Calculated properties

crystal; space group; functional; remark; threshold energy for direct absorption of 1 per micrometer [eV]; calculated E_onset − E_g [eV]; threshold energy for direct absorption of 10 per micrometer [eV]; direct optical absorption coefficient α at λ = 589 nm [per μm]; η_max of an ideal 0.5 μm thick solar cell (direct transitions only) [%]
Ca2KNpO6; R3, rhombohedral; r²SCAN shifted to the HSE06 gap; -; 3.37; 0.12; 4.33; 0.00; 1.5
SbPO2F6; P-1; r²SCAN+rVV10 shifted to the HSE06 gap; -; 7.47; 0.55; 7.94; 0.00; 0.0
AgCl6KZn2; C2/c, monoclinic; r²SCAN+rVV10 shifted to the HSE06 gap; -; 5.21; 0.90; 5.80; 0.00; 0.0
C7H8O; P21; r²SCAN+rVV10 shifted to the HSE06 gap; -; 5.33; 0.45; 5.35; 0.00; 0.0
Ca3Cl8Na2; C2/m, monoclinic; r²SCAN+rVV10 shifted to the HSE06 gap; -; 6.97; 0.11; 7.26; 0.00; 0.0
Er2K3O6Tm; C2/m, monoclinic; r²SCAN shifted to the HSE06 gap; 4f levels left out; 5.75; 0.09; 5.94; 0.00; 0.0
BaEr2O5Zn; Pnma, orthorhombic; r²SCAN shifted to the HSE06 gap; 4f levels left out; 5.38; 0.68; 6.03; 0.00; 0.0
Pb5Bi17O23(PO4)5; Cm; r²SCAN shifted to the HSE06 gap; -; 4.12; 0.43; 4.44; 0.00; 0.0
Br8Cs6Sr; R-3, rhombohedral; r²SCAN+rVV10 shifted to the HSE06 gap; -; 5.45; 0.07; 6.17; 0.00; 0.0
C16H17ClN4OS; P-1; r²SCAN+rVV10 shifted to the HSE06 gap; -; 4.05; 0.13; 4.15; 0.00; 0.0
ClO3Ra2Y; P4/nmm, tetragonal; r²SCAN shifted to the HSE06 gap; -; 5.38; 0.56; 6.10; 0.00; 0.0
C3H9Cl2CuNO2; P21/c; r²SCAN+rVV10 shifted to the HSE06 gap; -; 3.67; 0.26; 4.47; 0.00; 0.7
O7RaRb2Ta2; I4/mmm, tetragonal; r²SCAN shifted to the HSE06 gap; -; 4.68; 1.18; 4.77; 0.00; 0.1
Eu2F8Ra; C2/m, monoclinic; r²SCAN shifted to the HSE06 gap; -; 5.25; 0.01; 6.64; 0.00; 0.0
Cs3DySe6Y2; C2/m, monoclinic; r²SCAN+rVV10 shifted to the HSE06 gap; 4f levels left out; 3.36; 0.75; 3.45; 0.00; 1.5
FeTa3(PO4)6; R3; r²SCAN+U shifted to the HSE06 gap; -; 4.62; 0.04; 4.87; 0.00; 0.0
BeI4KRb; P21/m, monoclinic; r²SCAN+rVV10 shifted to the HSE06 gap; -; 5.13; 0.18; 5.67; 0.00; 0.0
AgO8P3; C2/m, monoclinic; r²SCAN shifted to the HSE06 gap; -; 5.93; 1.02; 8.05; 0.00; 0.0
KO12P3Pd2; R-3, rhombohedral; r²SCAN shifted to the HSE06 gap; -; 2.94; 0.05; 3.03; 0.00; 5.3
BaSiO3; P212121; r²SCAN shifted to the HSE06 gap; -; 7.07; 0.69; 7.55; 0.00; 0.0
C16H15ClN2OS; P-1, triclinic; r²SCAN+rVV10 shifted to the HSE06 gap; -; 3.66; 0.23; 3.89; 0.00; 0.7
K2LiCuH4; Fddd; r²SCAN shifted to the HSE06 gap; -; 3.52; 0.39; 3.90; 0.00; 1.2
AlCoF5; C2/m, monoclinic; r²SCAN+U shifted to the HSE06 gap; -; 6.28; 1.11; 7.77; 0.00; 0.0
C13H10Ag3As2NO5; P-1; r²SCAN+rVV10 shifted to the HSE06 gap; -; 3.88; 0.34; 4.78; 0.00; 0.2